| Formula | Case | Functional | Remark | Kinetic energy of the reflected Xe [eV] | Share of its energy that the reflected Xe keeps [%] |
|---|---|---|---|---|---|
| reconstructed variant of F-bearing amorphous SiO2 | one impact of a neutral 25 eV Xe atom, incident along the normal, on a line that passes 0.56 Å from F 1.4 Å below the top and 0.92 Å from Si 2.3 Å below the top, slab at 0 K | r2SCAN molecular dynamics | not checked against measurements; the total energy wasn't well conserved; the slab is thin for this impact; one trajectory, not a mean; a learned potential made the glass | 1.84 | 7.3 |